DFT results

Compound  Case  Theory  Remark  Density of states within about 0.2 eV of the Fermi level [states/eV per atom]
1T-platinum ditelluride  (11-20)-oriented surface, film thickness 10.1 Å  DFT (PBE)  doubtful  0.414